First-principles data

the gas-phase dissociative electron attachment e⁻ + RuH(PF3)3 → Ru(PF3)3⁻ + H; B2GP-PLYP-D3(BJ)//ωB97X-D3(BJ) (remark: not checked against measurements); thermochemical onset at 0 K -0.06 eV